With r2SCAN+rVV10, we obtain for PtSb(10-10)/PtSn(10-10) a work of separation per unit area of 2.17 J m⁻², a shortest interatomic distance across the interface of 2.73 Å and a work function difference (film minus the substrate) of 0.0761 eV.
With r2SCAN+rVV10, we obtain for Pm-3m TiIr3(100) on Fm-3m LaBi(100) a work of separation per unit area of 2.62 J m⁻², a shortest interatomic distance across the interface of 2.80 Å and a work function difference (film minus the substrate) of 1.49 eV.